Within LAK on r²SCAN geometries, an H atom (neighbours In at 1.90 Å (which has 5 O), In at 1.97 Å (3 O); nearest O at 2.65 and 2.88 Å) at an O vacancy holding one H (charge 0; as H on metal; the missing O was bonded to 2 In and 1 Zn; nearest metals In at 1.6 Å, Zn at 2.4 Å, In at 2.4 Å, Ga at 3.0 Å and In at 3.7 Å) in InGaZnO<sub>4</sub> (amorphous, low density, 4.75 g/cm³) (remark: a learned potential made the glass; it may ionize in a larger cell; this form is never the stable one in HSE06) is found to have a l = 0 component of the spin population in the atom's PAW augmentation sphere of 0.045 electrons.
one Si atom on suspended graphene containing a double vacancy with its 4 rim C atoms replaced by N was studied in r²SCAN+rVV10 (remark: barely checked against measurements), where its binding energy E<sub>b</sub> at the lowest-energy site (with respect to the isolated atom, positive for binding) equals 6.83 eV and its deepest-site energy referenced to an adatom on the defect-free sheet equals -6.26 eV.
Within HSE, the V<sub>N</sub>–Be<sub>Al</sub> pair in w-AlN (charge +1, spin 1/2, about Cs symmetry, nucleus: Al with 3 N at 1.82 to 1.83 Å, 3.45 Å from the atom with the most spin) (remark: the isotropic part lacks core polarization) is found to have an isotropic component of the aluminum-27 hyperfine interaction of 8.04 MHz and a ²⁷Al dipolar hyperfine coupling b (A<sub>∥</sub> = a<sub>iso</sub> + 2b) of 7.58 MHz.
cubic RuSi (Pm-3m, cubic) ((111) equi-biaxial tensile straining with free Poisson relaxation perpendicular to the plane) was studied in r²SCAN, where its ε<sub>⊥</sub> at biaxial strain ε<sub>∥</sub> = 0.8% equals -0.9 %, its ε<sub>⊥</sub> at biaxial strain ε<sub>∥</sub> = 2% equals -2.1 % and its ε<sub>⊥</sub> at biaxial strain ε<sub>∥</sub> = 4% equals -3.6 %.
gaseous PtMe2(PMe3) (name: dimethyl(trimethylphosphine)platinum) was studied in G0W0@ωB97X-D3(BJ)//ωB97X-D3(BJ) (remark: not checked against measurements), where its binding energy of occupied level 7 counted down from the HOMO, degenerate levels counted once equals 12.3 eV, its binding energy of occupied level 8 counted down from the HOMO, degenerate levels counted once equals 12.6 eV, its binding energy of occupied level 9 counted down from the HOMO, degenerate levels counted once equals 13.7 eV, its binding energy of occupied level 10 counted down from the HOMO, degenerate levels counted once equals 14.1 eV, its binding energy of occupied level 11 counted down from the HOMO, degenerate levels counted once equals 14.6 eV and its binding energy of occupied level 12 counted down from the HOMO, degenerate levels counted once equals 15.3 eV.
the gas-phase dissociative ionization e⁻ + MoCl5(OSiMe3) → MoCl4(OSiMe3)⁺ + Cl + 2 e⁻ was studied in r²SCAN-D4//ωB97X-D3(BJ) (remark: not checked against measurements), where its minimum energy thermochemically required for the reaction at 0 K equals 9.89 eV.
Within HISS, the point defect Si<sub>Hf</sub> in ordered Hf<sub>0.5</sub>Zr<sub>0.5</sub>O<sub>2</sub> (Pc, monoclinic) (M<sub>tot</sub> = 0 μ_B at q = 0, M<sub>tot</sub> = 1 μ_B at q = -1, metastable state at q = -1) (remark: it has rearranged away from the named sites; the host also self-traps holes; such values missed their lab check) is found to have an E<sub>em</sub>^vert (h⁺ capture, initial q = -1) of 4.87 eV.
one Cl atom replacing one O atom in amorphous In-Ga oxide (In:Ga atomic ratio 2:1) was studied in HSE (remark: a learned potential made the glass; not checked against measurements; only 4 of 8 sites gave a value; the sites that gave a value needn't be typical), where its standard deviation over sites of the reaction energy for filling the O vacancy from ½Cl<sub>2</sub> (charge +2 when empty, +1 when filled, Fermi level at the CBM) equals 0.36 eV.
Within ωB97M-V//ωB97X-D3(BJ), the protonolysis reaction Si(CH<sub>3</sub>)<sub>4</sub>(g) + N<sub>2</sub>H<sub>4</sub>(g) → Si(CH<sub>3</sub>)<sub>3</sub>(NHNH<sub>2</sub>)(g) + CH<sub>4</sub>(g) is found to have an Eckart transmission coefficient for the highest-energy transition state at 100 °C of 1.5, an Eckart transmission coefficient for the highest-energy transition state at 200 °C of 1.3, an Eckart transmission coefficient for the highest-energy transition state at 300 °C of 1.2 and an Eckart transmission coefficient for the highest-energy transition state at 400 °C of 1.1.
Within rev-vdW-DF2, solid Ga(iPr-guan)3 (molecular crystal, space group P-1, 2 formula units per primitive cell, hypothetical packing copied from the In analogue) (remark: this method missed its lab check on differences between like compounds; probably too high, as the crystal has no thermal expansion or disorder) is found to have a sublimation entropy ΔS<sub>sub</sub> at 298 K and 1 bar of 240 J/(mol K).
[SnI(H<sub>2</sub>O)<sub>5</sub>]+ in aqueous media (pentagonal pyramidal, singlet) was studied in ωB97M-V/SMD//B3LYP-D4 with no outer waters (remark: a structure keeps a stray imaginary mode), where its IAO net charge q(Sn) equals 0.97 e, its intrinsic atomic orbital (IAO) partial charge of the I ligand equals -0.48 e, its mean IAO charge of the aqua ligands equals 0.10 e and its net atomic charge of the most positive H from IAO population analysis equals 0.426 e.
Cl adatom on Si-terminated PtSi(011) (axes b < a < c) at an Si precoverage of 15.8 nm⁻² (lateral cell area: 1.58 nm²) was studied in rev-vdW-DF2 (remark: this method missed its lab check on clean surfaces; the surface itself rearranges; the layer rearranges into a lower form than its reference; the search may have missed a lower arrangement of the layer), where its energy of adsorption (negative = exothermic) equals -3.83 eV and its ΔE<sub>ads</sub> relative to the clean surface (positive = weaker adsorption) equals -0.01 eV.